[r2SCAN+rVV10] hydrogenated amorphous silicon carbonitride (SiCN:H) with 39% H (modelled as Si36N22C28H54), reaction Si-N + H2S → Si-SH + H-N of one molecule with one Si-N bond, at one 1.73 Å bond picked as typical, with the attacked Si bonded to 2 N and 2 C, and the leaving N to 1 H and 2 Si at angles of 121° and 123° to the bond, before the molecule comes (remark: the glass is a bond-switching model): net Bader charge of the silicon atom under attack = 2.97 e, leaving N Bader charge = -1.98 e
[r2SCAN+rVV10] porous OSG (SiCOH) with CH3/Si = 2/3 (Si27C18O45H54 cell), reaction Si-O + HCl → Si-Cl + H-O of one molecule with one Si-O bond, at one 1.62 Å bond picked as typical, with the attacked Si bonded to 3 O and 1 C, and the leaving O to 2 Si at an angle of 141° to the bond, in the product (remark: the glass is a bond-switching model): net Bader charge of the silicon atom under attack = 3.06 e, leaving O Bader charge = -1.49 e, Bader charge of the molecule-derived Cl = -0.76 e, atoms-in-molecules (AIM) net charge of the transferred hydrogen = 0.67 e
[r2SCAN+rVV10] non-crystalline SiC hydrogenated to 42 at.% H (cell formula Si40C44H60), reaction Si-CH3 + NH3 → Si-NH2 + CH4 of one molecule with one Si-CH3 bond, at one 1.87 Å bond picked for a low transition state, with the attacked Si bonded to 1 H and 3 C, and the leaving C to 3 H and 1 Si at angles of 107°, 112° and 114° to the bond, before the molecule comes (remark: the glass is a bond-switching model): net Bader charge of the silicon atom under attack = 2.70 e, leaving C Bader charge = -0.74 e
[r2SCAN+rVV10] non-crystalline SiO2, reaction Si-O + CH3OH → Si-OCH3 + H-O of one molecule with one Si-O bond, at one 1.63 Å bond picked for a low transition state, with the attacked Si bonded to 4 O, and the leaving O to 2 Si at an angle of 125° to the bond, with the molecule beside it, before it reacts (remark: a learned potential made the glass): net Bader charge of the silicon atom under attack = 3.27 e, leaving O Bader charge = -1.62 e, Bader charge of the molecule-derived O = -1.27 e, atoms-in-molecules (AIM) net charge of the transferred hydrogen = 0.66 e